Calculated properties

r2SCAN gives triclinic NaAuHPS4 (P1, No. 1) (remark: doubtful: the cell and its end members may not have kept one structure) a ΔE_mix vs. P1 Au2HPS4 and P1 Na2HPS4 of -1.762 meV/atom.

r2SCAN gives rhombohedral CuSiAsSe (R3m, No. 160) a mass density of 4.934 g/cc, an average nearest-neighbor distance of 2.302 Å, a unit-cell parameter a of 3.871 Å, a length of lattice vector c of 19.10 Å and an average Se-site bond length (4 nearest neighbors) of 2.336 Å.

PBEsol gives rhombohedral RbSrCaO6I (R3, No. 146) a VRH shear modulus G of 30.56 GPa, a modulus of elasticity (Hill average) of 78.14 GPa, a maximum phonon frequency at Γ (simulation cell) of 702.6 cm^-1, a ΔE_mix vs. R-3 RbSr2O6I and R-3 RbCa2O6I of 9.345 meV/atom, a Poisson's ratio (Hill) of 0.278 and a vL (polycrystal) of 4.695 km/s.

PET-MAD-S 1.6 (machine-learned potential) predicts that orthorhombic CsRbLi4F6 (Cmmm, No. 65) has a V/N of 12.8 Å3/atom.

HSE06 gives trigonal NaSrInF6 (P312, No. 149) (under 7.5 GPa) a theoretical direct gap Eg,dir of 8.126 eV.

DD-r²SCANH predicts that tetragonal ZnBeSe2 (I-42d, No. 122) (shear strain of +3% between the [110] and [001] directions) has a theoretical energy gap of 3.98 eV.

SOGGA predicts that monoclinic CuSc2CrO6 (C2/m, No. 12) has a net magnetic moment μ of 0.11 μB per atom.

r²SCAN+D3(BJ)-ATM gives cubic Zn6TiO8 (Fm-3m, No. 225) a theoretical energy gap of 2.14 eV.

HSE06 gives monoclinic Mg6HfZr2In3 (C2/m, No. 12) a theoretical energy gap of 0.00 eV.

vdW-DF2 predicts that orthorhombic GaAl2NP2 (Imm2, No. 44) has a bulk modulus B0 of 85 GPa.

PBEsol predicts that rhombohedral Ga2Al3As4Bi (R3m, No. 160) has a lowest optical-branch frequency at the BZ center (negative for an imaginary mode) of 30.21 cm^-1, a Tr(κL)/3 at 300 K of 11.03 W/(m·K), a lattice thermal conductivity κ⊥ (normal to c) at 300 K of 14.26 W/(m·K) and an average κL at 300 K (isotopically pure) of 11.11 W/(m·K).

rVV10 predicts that Ga4Te5Se (Cm) (remark: doubtful: the cell and its end members may not have kept one structure) has a ΔE_mix vs. C2/m Ga2Se3 and C2/m Ga2Te3 of 15.10 meV/atom.